Relaxed structures from a DFT study of Al on Si's site next to O on C's site in SiC (P63mc)

They can include metastable forms and reference structures, such as a clean host or a free molecule. Learned potentials proposed many of the starting structures, and made any amorphous part.

A periodic cell (AlC199OSi199, charge -1), relaxed in HSE06:
400
Lattice="15.3642 0 0 -7.6821 13.3058 0 0 0 20.1129" pbc="T T T"
Si 6.145 0 0
Si 9.218 0.001 0.001
Si -1.538 2.662 -0.001
Si 7.682 2.662 -0.001
Si 10.754 2.662 -0.001
Si -3.074 5.322 0.001
Si -0.001 5.322 0.001
Si -4.61 7.983 -0.001
Si -1.537 7.984 0.003
Si 1.536 7.982 0.001
Si -3.074 10.645 0
Si -0.001 10.644 0.003
Si 3.072 10.645 -0.001
C 3.07 0.001 1.882
C 6.143 0 1.886
C 9.215 0.001 1.886
C 12.286 0.001 1.883
C 15.358 0.001 1.88
C 1.532 2.663 1.882
C 4.607 2.662 1.882
C 7.68 2.662 1.885
C 10.752 2.662 1.885
C 13.824 2.663 1.884
C -0.004 5.325 1.887
C 3.07 5.323 1.883
C 6.143 5.322 1.881
C 9.216 5.323 1.884
C 12.288 5.324 1.887
C -1.541 7.987 1.891
C 1.532 7.984 1.886
C 4.605 7.982 1.881
C 7.678 7.98 1.878
C 10.752 7.984 1.885
C -3.077 10.646 1.886
C -0.006 10.644 1.89
C 3.067 10.645 1.884
C 6.137 10.645 1.876
C 9.213 10.644 1.881
Si -0.004 1.776 2.512
Si 3.069 1.777 2.509
Si 6.143 1.775 2.514
Si 9.215 1.775 2.516
Si 12.288 1.775 2.515
Si -1.54 4.437 2.516
Si 1.532 4.437 2.514
Si 4.606 4.436 2.512
Si 7.679 4.436 2.514
Si 10.752 4.436 2.516
Si -3.076 7.098 2.517
Si -0.005 7.099 2.518
Si 3.068 7.096 2.514
Si 6.141 7.095 2.51
Si 9.215 7.097 2.512
Si -4.613 9.759 2.512
Si -1.545 9.762 2.523
Si 1.53 9.758 2.517
Si 4.602 9.757 2.51
Si 7.67 9.755 2.499
Si -6.152 12.422 2.507
Si -3.077 12.42 2.515
Si -0.003 12.419 2.516
Si 3.069 12.419 2.514
Si 6.14 12.419 2.509
C -0.007 1.776 4.402
C 3.065 1.782 4.397
C 6.142 1.775 4.404
C 9.215 1.775 4.407
C 12.286 1.775 4.405
C -1.542 4.438 4.407
C 1.529 4.44 4.403
C 4.604 4.437 4.401
C 7.678 4.436 4.405
C 10.751 4.437 4.407
C -3.078 7.099 4.408
C -0.009 7.102 4.409
C 3.065 7.097 4.404
C 6.137 7.094 4.401
C 9.213 7.099 4.404
C -4.619 9.76 4.403
C -1.553 9.766 4.422
C 1.526 9.758 4.407
C 4.596 9.755 4.399
C 7.658 9.751 4.382
C -6.155 12.421 4.394
C -3.081 12.423 4.407
C -0.003 12.419 4.404
C 3.067 12.418 4.405
C 6.136 12.418 4.399
Si 3.063 0.012 5.016
Si 6.144 -0.001 5.029
Si 9.213 0 5.031
Si 12.284 0 5.027
Si 15.355 0.001 5.023
Si 1.529 2.666 5.027
Si 4.604 2.664 5.025
Si 7.677 2.661 5.03
Si 10.75 2.663 5.03
Si 13.823 2.663 5.03
Si -0.006 5.327 5.031
Si 3.067 5.322 5.028
Si 6.14 5.321 5.027
Si 9.214 5.324 5.028
Si 12.287 5.325 5.032
Si -1.546 7.99 5.039
Si 1.529 7.985 5.031
Si 4.601 7.982 5.025
Si 7.671 7.982 5.019
Si 10.751 7.986 5.029
Si -0.009 10.648 5.036
Si 3.062 10.644 5.027
Si 6.129 10.643 5.018
Si 9.189 10.637 4.988
Si -3.093 10.656 5.047
C 3.059 0.021 6.896
C 9.215 -0.001 6.914
C 12.282 0.001 6.911
C 15.35 0 6.902
C 1.526 2.67 6.904
C 4.604 2.664 6.902
C 7.679 2.662 6.914
C 10.751 2.665 6.914
C 13.822 2.665 6.914
C -3.077 5.328 6.916
C -0.008 5.33 6.914
C 3.068 5.322 6.912
C 6.141 5.322 6.911
C 9.215 5.327 6.913
C -4.612 7.989 6.913
C -1.549 7.997 6.923
C 1.529 7.984 6.915
C 4.601 7.981 6.91
C 7.669 7.982 6.904
C -0.014 10.646 6.918
C 3.059 10.642 6.91
C 6.12 10.642 6.901
C 9.164 10.625 6.851
C -1.534 13.302 6.905
C -3.121 10.671 6.962
Si -4.714 11.555 7.433
Si 4.62 0.889 7.541
Si 7.68 0.886 7.549
Si 10.749 0.889 7.545
Si 13.818 0.89 7.545
Si 3.067 3.543 7.542
Si 6.14 3.546 7.544
Si -0.005 3.555 7.547
Si 9.214 3.552 7.544
Si 12.288 3.554 7.546
Si 1.532 6.21 7.545
Si 4.604 6.207 7.542
Si 7.676 6.21 7.539
Si 10.752 6.216 7.546
Si 3.066 8.87 7.544
Si 6.133 8.872 7.537
Si 9.207 8.868 7.515
Si 4.592 11.532 7.541
Si 7.647 11.534 7.53
Si 1.512 0.901 7.559
Si -1.541 6.22 7.552
Si -3.084 8.886 7.575
Si -0.006 8.875 7.551
Si -1.544 11.54 7.572
Si 1.527 11.531 7.551
O -5.229 11.715 9.049
C 1.468 0.923 9.412
C 4.684 0.896 9.389
C 7.706 0.893 9.438
C 10.753 0.894 9.435
C 13.801 0.895 9.433
C 3.073 3.538 9.431
C -0.008 3.564 9.436
C 6.15 3.556 9.434
C 9.22 3.56 9.434
C 12.287 3.56 9.436
C -1.533 6.217 9.441
C 1.54 6.206 9.436
C 4.609 6.206 9.433
C 7.686 6.221 9.43
C 10.756 6.229 9.436
C 0.011 8.868 9.441
C 3.075 8.868 9.435
C 6.139 8.871 9.43
C 9.228 8.896 9.408
C -1.452 11.538 9.445
C 1.559 11.531 9.44
C 4.59 11.535 9.431
C 7.603 11.534 9.425
C -3.055 8.883 9.456
Si -0.013 0.02 10.041
Si 6.161 0.001 10.048
Si 1.526 2.646 10.047
Si 4.613 2.633 10.041
Si 7.684 7.996 10.046
Si 9.132 10.654 10.002
Al -4.586 13.228 10.03
Si 9.226 0 10.057
Si 12.282 0.004 10.054
Si -1.539 2.668 10.052
Si 7.685 2.663 10.053
Si 10.754 2.668 10.055
Si -3.071 5.335 10.056
Si -0.002 5.325 10.057
Si 3.075 5.308 10.053
Si 6.149 5.323 10.053
Si 9.223 5.334 10.054
Si -4.593 8.013 10.055
Si -1.534 7.999 10.067
Si 1.54 7.978 10.059
Si 4.608 7.977 10.053
Si 0.026 10.641 10.067
Si 3.074 10.643 10.058
Si 6.108 10.646 10.055
Si -2.996 10.688 10.163
C 12.291 0 11.942
C 15.363 -0.001 11.938
C -1.535 2.662 11.941
C 1.542 2.653 11.941
C 4.614 2.65 11.936
C 7.686 2.661 11.942
C 10.757 2.664 11.942
C -3.07 5.327 11.944
C 0.008 5.317 11.945
C 3.079 5.315 11.94
C 6.151 5.323 11.94
C 9.223 5.327 11.94
C -4.602 7.994 11.941
C 1.547 7.978 11.947
C 4.615 7.98 11.941
C 7.692 7.99 11.932
C 3.084 10.641 11.946
C 6.147 10.644 11.941
C -6.117 10.669 11.888
C -1.531 13.299 11.945
C 1.542 13.304 11.946
C -1.52 7.976 11.955
C -3.006 10.617 12.047
C 0.024 10.637 11.957
C -4.602 13.279 12.01
Si 7.7 9.77 12.545
Si 3.078 1.744 12.561
Si 0.005 1.771 12.565
Si 6.148 1.764 12.566
Si 9.221 1.773 12.568
Si 12.294 1.775 12.567
Si -1.532 4.436 12.569
Si 1.543 4.422 12.567
Si 4.614 4.423 12.562
Si 7.687 4.434 12.566
Si 10.759 4.438 12.568
Si -3.063 7.103 12.572
Si 0.01 7.088 12.575
Si 3.08 7.088 12.569
Si 6.154 7.097 12.564
Si 9.229 7.103 12.564
Si -1.501 9.742 12.608
Si -4.58 9.773 12.565
Si 1.551 9.754 12.578
Si 4.617 9.754 12.573
Si -6.132 12.431 12.573
Si -3.071 12.407 12.589
Si 0.004 12.414 12.573
Si 3.077 12.417 12.571
Si 6.15 12.422 12.565
C 7.695 9.761 14.446
C 0.003 1.772 14.462
C 3.078 1.775 14.466
C 6.151 1.771 14.464
C 9.223 1.773 14.463
C 12.294 1.774 14.462
C -1.532 4.434 14.463
C 1.542 4.431 14.463
C 4.616 4.432 14.459
C 7.688 4.435 14.461
C 10.76 4.436 14.462
C -3.065 7.099 14.467
C 0.01 7.089 14.469
C 3.081 7.092 14.463
C 6.153 7.096 14.458
C 9.225 7.097 14.459
C -1.504 9.742 14.499
C -4.605 9.76 14.464
C 1.551 9.752 14.471
C 4.617 9.754 14.464
C -6.149 12.411 14.47
C -3.056 12.415 14.487
C 0.008 12.414 14.47
C 3.078 12.416 14.465
C 6.147 12.418 14.46
Si 12.295 -0.001 15.081
Si -1.532 2.659 15.081
Si 1.544 2.656 15.081
Si 4.612 2.657 15.08
Si 7.685 2.659 15.08
Si 10.758 2.661 15.081
Si -3.068 5.324 15.082
Si 0.007 5.317 15.083
Si 3.078 5.317 15.08
Si 6.15 5.32 15.077
Si 9.223 5.323 15.079
Si -4.603 7.987 15.081
Si -1.523 7.977 15.097
Si 1.545 7.979 15.086
Si 4.616 7.98 15.081
Si 7.69 7.986 15.073
Si -6.138 10.645 15.084
Si -3.055 10.64 15.084
Si 0.016 10.64 15.098
Si 3.082 10.642 15.085
Si 6.155 10.645 15.075
Si -7.679 13.303 15.082
Si -4.602 13.302 15.077
Si -1.529 13.302 15.09
Si 1.54 13.303 15.084
C 0.001 0 16.971
C 6.152 0 16.978
C 9.223 0 16.973
C 12.294 0 16.969
C -1.535 2.661 16.97
C 1.538 2.659 16.971
C 4.613 2.66 16.97
C 7.686 2.661 16.97
C 10.757 2.661 16.969
C -3.07 5.321 16.971
C 0.003 5.319 16.972
C 3.076 5.32 16.969
C 6.148 5.321 16.966
C 9.222 5.322 16.967
C -4.606 7.983 16.97
C -1.532 7.976 16.982
C 1.54 7.981 16.974
C 4.613 7.982 16.968
C 7.686 7.984 16.964
C -6.143 10.642 16.972
C -3.067 10.64 16.976
C 0.009 10.645 16.983
C 3.078 10.644 16.973
C 6.151 10.644 16.965
C -4.607 13.304 16.971
Si 1.539 0.885 17.596
Si 4.611 0.885 17.597
Si 7.686 0.887 17.601
Si 10.757 0.887 17.598
Si 13.83 0.887 17.597
Si 0.002 3.546 17.598
Si 3.075 3.545 17.596
Si 6.148 3.547 17.596
Si 9.22 3.548 17.596
Si 12.293 3.548 17.597
Si -1.534 6.206 17.604
Si 1.539 6.206 17.598
Si 4.611 6.207 17.595
Si 7.684 6.209 17.592
Si 10.758 6.209 17.597
Si -3.069 8.868 17.602
Si 0.004 8.869 17.603
Si 3.076 8.869 17.598
Si 6.149 8.87 17.593
Si 9.222 8.87 17.596
Si -4.605 11.53 17.597
Si -1.532 11.53 17.602
Si 1.541 11.532 17.604
Si 4.613 11.531 17.595
Si 7.686 11.531 17.596
C 1.536 0.887 19.49
C 4.609 0.887 19.49
C 7.683 0.888 19.493
C 10.755 0.888 19.49
C 13.826 0.888 19.489
C -0.001 3.548 19.491
C 3.072 3.547 19.489
C 6.146 3.548 19.489
C 9.218 3.549 19.49
C 12.291 3.549 19.491
C -1.537 6.208 19.496
C 1.536 6.208 19.491
C 4.609 6.208 19.488
C 7.682 6.208 19.485
C 10.755 6.209 19.49
C -3.073 8.869 19.494
C 0 8.87 19.496
C 3.072 8.87 19.491
C 6.145 8.87 19.486
C 9.218 8.869 19.489
C -4.609 11.531 19.49
C -1.536 11.531 19.494
C 1.537 11.532 19.496
C 4.608 11.532 19.487
C 7.681 11.531 19.488
Si -0.002 0.001 20.108
Si 3.072 0 20.109
Si 12.29 0.001 20.11
Si 1.535 2.661 20.11
Si 4.609 2.661 20.109
Si 3.072 5.321 20.11
Si 6.145 5.321 20.108
Si 9.218 5.322 20.11
Si 4.609 7.982 20.109
Si 7.681 7.981 20.106
Si -6.147 10.644 20.108
Si 6.143 10.645 20.106

A periodic cell (AlC199OSi199, charge +1), relaxed in DD-r2SCAN (15.1% exact exchange):
400
Lattice="15.3472 0 0 -7.6736 13.2911 0 0 0 20.0951" pbc="T T T"
Si 0 0.001 -0.001
Si 3.069 0.001 -0.001
Si 6.139 0.001 -0.001
Si 9.208 0 -0.002
Si 12.277 0 -0.002
Si -1.535 2.659 -0.001
Si 1.535 2.659 0
Si 4.603 2.659 0
Si 7.673 2.659 -0.001
Si 10.743 2.659 -0.002
Si -3.07 5.317 -0.002
Si 0 5.317 -0.002
Si 3.069 5.317 -0.002
Si 6.138 5.317 -0.002
Si 9.208 5.317 -0.002
Si -4.604 7.974 -0.001
Si -1.534 7.975 -0.001
Si 1.535 7.975 -0.002
Si 4.604 7.975 -0.002
Si 7.673 7.975 -0.001
Si -6.139 10.633 -0.001
Si -3.069 10.633 -0.001
Si 0 10.632 -0.002
Si 6.138 10.632 -0.002
C 0 0 1.885
C 3.069 0 1.886
C 6.138 0 1.885
C 9.208 0 1.883
C 12.277 0 1.883
C -1.535 2.659 1.884
C 1.535 2.658 1.886
C 4.603 2.658 1.886
C 7.674 2.659 1.884
C 10.743 2.658 1.883
C -3.07 5.317 1.883
C 0 5.317 1.883
C 3.069 5.317 1.883
C 6.139 5.317 1.883
C 9.208 5.317 1.883
C -4.604 7.975 1.885
C -1.535 7.975 1.885
C 1.534 7.975 1.883
C 4.604 7.975 1.883
C 7.673 7.975 1.885
C -6.139 10.633 1.886
C -3.07 10.633 1.886
C -0.001 10.632 1.884
C 3.069 10.633 1.883
C 6.139 10.632 1.884
Si -0.001 1.773 2.51
Si 3.069 1.771 2.513
Si 6.139 1.773 2.51
Si 9.208 1.772 2.51
Si 12.277 1.772 2.51
Si -1.535 4.43 2.51
Si 1.535 4.432 2.51
Si 4.604 4.432 2.51
Si 7.673 4.43 2.51
Si 10.743 4.43 2.51
Si -3.069 7.087 2.509
Si 0.001 7.088 2.51
Si 3.069 7.089 2.51
Si 6.138 7.088 2.51
Si 9.207 7.087 2.509
Si -4.604 9.746 2.507
Si -1.535 9.747 2.509
Si 1.535 9.747 2.51
Si 4.603 9.747 2.51
Si 7.673 9.747 2.509
Si -6.139 12.406 2.509
Si -3.07 12.406 2.509
Si 0.001 12.405 2.508
Si 3.069 12.405 2.509
Si 6.137 12.405 2.508
C -0.001 1.773 4.401
C 3.069 1.769 4.411
C 6.139 1.773 4.401
C 9.208 1.772 4.401
C 12.277 1.772 4.401
C -1.535 4.431 4.402
C 1.535 4.432 4.4
C 4.604 4.432 4.4
C 7.673 4.431 4.402
C 10.743 4.43 4.402
C -3.07 7.088 4.402
C 0 7.089 4.402
C 3.069 7.089 4.402
C 6.139 7.089 4.402
C 9.208 7.088 4.402
C -4.604 9.746 4.405
C -1.536 9.748 4.407
C 1.534 9.747 4.402
C 4.604 9.747 4.402
C 7.674 9.748 4.407
C -6.139 12.405 4.407
C -3.07 12.405 4.407
C 0.002 12.404 4.399
C 3.069 12.405 4.4
C 6.137 12.404 4.399
Si 3.069 -0.001 5.022
Si 6.145 0.002 5.016
Si 9.21 0.001 5.019
Si 12.276 0.001 5.019
Si 15.34 0.002 5.016
Si -1.536 2.658 5.021
Si 1.532 2.661 5.021
Si 4.606 2.661 5.021
Si 7.674 2.658 5.021
Si 10.743 2.658 5.021
Si 0 5.316 5.021
Si 3.069 5.317 5.022
Si 6.138 5.316 5.021
Si 9.208 5.314 5.02
Si 12.278 5.314 5.02
Si -1.534 7.972 5.019
Si 1.535 7.975 5.021
Si 4.603 7.975 5.021
Si 7.672 7.972 5.019
Si 10.743 7.969 5.016
Si -6.14 10.633 5.008
Si -3.069 10.633 5.008
Si 0.003 10.635 5.019
Si 3.069 10.634 5.02
Si 6.135 10.635 5.019
C 6.146 -0.001 6.898
C 9.21 0 6.905
C 12.276 0 6.905
C 15.34 -0.001 6.898
C -1.535 2.658 6.907
C 1.534 2.661 6.9
C 4.604 2.661 6.9
C 7.674 2.658 6.907
C 10.743 2.658 6.907
C -3.07 5.316 6.907
C -0.001 5.318 6.906
C 3.069 5.317 6.907
C 6.139 5.318 6.906
C 9.208 5.316 6.907
C -1.536 7.976 6.907
C 1.534 7.976 6.907
C 4.604 7.976 6.907
C 7.674 7.976 6.907
C 10.743 7.972 6.907
C -6.136 10.632 6.925
C -3.073 10.632 6.925
C -0.002 10.633 6.908
C 3.069 10.633 6.907
C 6.14 10.633 6.908
C -4.604 13.284 6.948
Si -4.604 11.509 7.431
Si 1.508 0.9 7.542
Si 4.631 0.9 7.542
Si 7.681 0.888 7.536
Si 10.743 0.887 7.535
Si 13.805 0.888 7.536
Si -0.002 3.547 7.536
Si 3.069 3.544 7.534
Si 6.14 3.547 7.536
Si 9.209 3.543 7.535
Si 12.277 3.543 7.535
Si -1.535 6.2 7.533
Si 1.535 6.202 7.535
Si 4.603 6.202 7.535
Si 7.673 6.2 7.533
Si 10.743 6.195 7.534
Si -3.069 8.846 7.527
Si 9.207 8.846 7.527
Si 0.002 8.86 7.533
Si 3.069 8.861 7.535
Si 6.136 8.86 7.533
Si -1.525 11.529 7.526
Si 1.537 11.522 7.533
Si 4.602 11.522 7.533
Si 7.664 11.529 7.526
C 1.46 0.913 9.393
C 4.678 0.913 9.393
C 7.69 0.884 9.426
C 10.743 0.886 9.425
C 13.795 0.884 9.426
C 3.069 3.541 9.424
C 9.21 3.546 9.425
C 12.276 3.546 9.425
C -0.008 3.557 9.425
C 6.147 3.557 9.425
C -1.54 6.208 9.424
C 1.534 6.204 9.425
C 4.604 6.204 9.425
C 7.679 6.208 9.424
C 10.743 6.203 9.425
C -3.082 8.866 9.421
C -0.003 8.863 9.425
C 3.069 8.862 9.425
C 6.141 8.863 9.425
C 9.22 8.866 9.421
O -4.604 11.411 9.385
C -1.561 11.528 9.419
C 1.53 11.521 9.424
C 4.608 11.521 9.424
C 7.699 11.528 9.419
Si -0.011 0.025 10.05
Si 6.149 0.025 10.05
Si 9.214 0.004 10.05
Si 12.271 0.004 10.05
Si -1.537 2.66 10.047
Si 1.523 2.66 10.041
Si 4.615 2.66 10.041
Si 7.676 2.66 10.047
Si 10.743 2.658 10.048
Si -0.001 5.321 10.048
Si 3.069 5.313 10.047
Si 6.14 5.321 10.048
Si 9.208 5.313 10.049
Si 12.278 5.313 10.049
Si 1.537 7.973 10.048
Si 4.601 7.973 10.048
Si 3.069 10.632 10.048
Al 3.069 0.084 10.063
Si -1.525 7.967 10.051
Si 7.663 7.967 10.051
Si 10.743 7.959 10.058
Si -2.993 10.578 10.072
Si 0.005 10.631 10.05
Si 6.133 10.631 10.05
Si 9.131 10.578 10.072
C -0.001 0.001 11.932
C 6.14 0.001 11.932
C 9.209 0 11.932
C 12.276 0 11.932
C -1.536 2.658 11.931
C 1.535 2.655 11.929
C 4.604 2.655 11.929
C 7.674 2.658 11.931
C 10.743 2.658 11.931
C -3.07 5.316 11.931
C -0.001 5.318 11.931
C 3.069 5.316 11.93
C 6.139 5.318 11.931
C 9.208 5.316 11.931
C -4.604 7.973 11.932
C -1.537 7.976 11.93
C 1.534 7.976 11.93
C 4.604 7.976 11.93
C 7.676 7.976 11.93
C -6.121 10.644 11.912
C -3.088 10.644 11.912
C -0.003 10.636 11.929
C 3.069 10.634 11.93
C 6.142 10.636 11.929
C -4.604 13.274 12
Si 0 1.775 12.563
Si 3.069 1.766 12.568
Si 6.138 1.775 12.563
Si 9.208 1.773 12.562
Si 12.277 1.773 12.562
Si -1.534 4.429 12.561
Si 1.535 4.428 12.559
Si 4.603 4.428 12.559
Si 7.672 4.429 12.561
Si 10.743 4.428 12.562
Si -3.068 7.083 12.564
Si 0.003 7.087 12.562
Si 3.069 7.087 12.56
Si 6.136 7.087 12.562
Si 9.206 7.083 12.564
Si -4.604 9.738 12.565
Si -1.528 9.745 12.56
Si 1.536 9.746 12.561
Si 4.602 9.746 12.561
Si 7.667 9.745 12.56
Si -6.137 12.422 12.575
Si -3.072 12.422 12.575
Si 0.001 12.411 12.563
Si 3.069 12.407 12.564
Si 6.137 12.411 12.563
C -1.535 4.431 14.45
C 1.534 4.431 14.449
C 4.604 4.431 14.449
C 7.673 4.431 14.45
C -3.07 7.089 14.45
C -0.001 7.09 14.449
C 3.069 7.089 14.449
C 6.139 7.09 14.449
C 9.209 7.089 14.45
C -4.604 9.749 14.446
C -1.539 9.749 14.444
C 1.534 9.748 14.449
C 4.605 9.748 14.449
C 7.678 9.749 14.444
C 0 1.772 14.452
C 3.069 1.776 14.458
C 6.138 1.772 14.452
C 9.208 1.773 14.451
C 12.277 1.773 14.451
C 10.743 4.431 14.45
C -6.147 12.4 14.46
C -3.062 12.4 14.46
C 0.001 12.406 14.45
C 3.069 12.405 14.451
C 6.137 12.406 14.45
Si 3.069 0 15.072
Si 6.142 0.001 15.077
Si 9.209 0.001 15.073
Si 12.276 0.001 15.073
Si 15.344 0.001 15.077
Si -1.535 2.658 15.073
Si 1.535 2.66 15.075
Si 4.604 2.66 15.075
Si 7.673 2.658 15.073
Si 10.743 2.658 15.073
Si -3.07 5.315 15.073
Si 0 5.316 15.072
Si 3.069 5.316 15.071
Si 6.138 5.316 15.072
Si 9.208 5.315 15.073
Si -4.604 7.974 15.073
Si -1.535 7.974 15.071
Si 1.535 7.975 15.072
Si 4.603 7.975 15.072
Si 7.674 7.974 15.071
Si -6.14 10.635 15.078
Si -3.069 10.635 15.078
Si 0 10.635 15.071
Si 3.069 10.634 15.072
Si 6.138 10.635 15.071
C -0.001 0.001 16.959
C 3.069 0 16.956
C 6.14 0.001 16.959
C 9.208 0 16.956
C 12.278 0 16.956
C -1.535 2.659 16.956
C 1.534 2.659 16.958
C 4.605 2.659 16.958
C 7.673 2.659 16.956
C 10.743 2.659 16.955
C -3.07 5.317 16.955
C 0 5.317 16.955
C 3.069 5.317 16.955
C 6.139 5.317 16.955
C 9.208 5.317 16.955
C -4.604 7.975 16.955
C -1.535 7.976 16.954
C 1.534 7.975 16.954
C 4.604 7.975 16.954
C 7.674 7.976 16.954
C -6.139 10.631 16.958
C -3.07 10.631 16.958
C -0.002 10.633 16.953
C 3.069 10.633 16.955
C 6.14 10.633 16.953
Si 1.534 0.887 17.585
Si 4.604 0.887 17.585
Si 7.674 0.887 17.585
Si 10.743 0.887 17.584
Si 13.812 0.887 17.586
Si 0 3.545 17.585
Si 3.069 3.545 17.585
Si 6.139 3.545 17.585
Si 9.208 3.544 17.584
Si 12.277 3.544 17.584
Si -1.535 6.203 17.583
Si 1.535 6.203 17.583
Si 4.604 6.203 17.583
Si 7.673 6.203 17.583
Si 10.743 6.202 17.584
Si -3.07 8.86 17.585
Si 0 8.861 17.583
Si 3.069 8.861 17.583
Si 6.138 8.861 17.583
Si 9.208 8.86 17.585
Si -4.604 11.52 17.585
Si -1.535 11.52 17.585
Si 1.534 11.519 17.583
Si 4.604 11.519 17.583
Si 7.673 11.52 17.585
C 1.535 0.886 19.475
C 4.604 0.886 19.475
C 7.673 0.887 19.475
C 10.743 0.886 19.473
C 13.812 0.887 19.475
C 0 3.545 19.475
C 3.069 3.545 19.475
C 6.138 3.545 19.475
C 9.208 3.545 19.474
C 12.277 3.545 19.474
C -1.535 6.203 19.473
C 1.534 6.203 19.473
C 4.604 6.203 19.473
C 7.673 6.203 19.473
C 10.743 6.203 19.474
C -3.07 8.861 19.475
C 0 8.861 19.473
C 3.069 8.861 19.473
C 6.139 8.861 19.473
C 9.208 8.861 19.475
C -4.604 11.519 19.476
C -1.535 11.519 19.475
C 1.534 11.519 19.473
C 4.604 11.519 19.473
C 7.673 11.519 19.475
Si 3.069 10.633 20.093
